DFT results

trigonal MgB4N4 in #164 by DFT-PBE => calculated band gap E_g 2.0 eV
tetragonal CaTlF5 in #123 by DFT-HSE06 => calculated band gap E_g 3.1 eV
BeVSiO4 in Cmcm by r2SCAN+U => calculated band gap E_g 3.1 eV
trigonal Ta8CdSr3O24 in #162 by DFT-HSE06 => calculated band gap E_g 5.6 eV
Na2TaNbO6 in R3 by DFT-HSE06 => calculated band gap E_g 5.9 eV
rhombohedral Mg3LaAs3 in #148 by DFT-HSE06 => calculated band gap E_g 1.6 eV
orthorhombic Cr2LiO4 in #74 by r2SCAN+U => calculated band gap E_g 1.7 eV
orthorhombic Al2BaSe2S2 in #66 by DFT-HSE06 => calculated band gap E_g 4.3 eV
orthorhombic Bi2MnMgBa in #62 by DFT-r2SCAN => calculated band gap E_g 0.8 eV
monoclinic VLiO2 in #12 by DFT-HSE06 => calculated band gap E_g 2.4 eV
VRu2As in Fm-3m by DFT-PBE => calculated band gap E_g 0.0 eV
monoclinic MnSe2O5 in #15 by r2SCAN+U => calculated band gap E_g 2.8 eV
orthorhombic CaLiAs in #62 by DFT-HSE06 => calculated band gap E_g 1.8 eV
monoclinic Ru4Li3O9 in #12 by DFT-HSE06 => calculated band gap E_g 0.0 eV
Ca3As4 in P21/c by DFT-r2SCAN => calculated band gap E_g 0.4 eV
Na2(N3)F in C2/m by DFT-r2SCAN => calculated band gap E_g 4.6 eV
rhombohedral La3O6B in #148 by DFT-r2SCAN => calculated band gap E_g 2.8 eV
Li2CoInO4 in C2/m by DFT-HSE06 => calculated band gap E_g 4.5 eV
triclinic Mg3BaSiN4 in #2 by DFT-r2SCAN => calculated band gap E_g 2.5 eV; vs experiment: band gap = 4.0 eV (approximate)
orthorhombic Pt3Y2Si in #59 by DFT-r2SCAN => calculated band gap E_g 0.0 eV
triclinic CoNa4O4 in #2 by DFT-PBE => calculated band gap E_g 0.7 eV
Pb4Te3Se in R3m, start: r²SCAN by GW (G0W0@r2SCAN) => calculated band gap E_g 0.8 eV
Sr3CaO4 in Pm-3m by DFT-HSE06 => calculated band gap E_g 4.9 eV
rhombohedral TlRbO2 in #166 by DFT-r2SCAN => calculated band gap E_g 1.3 eV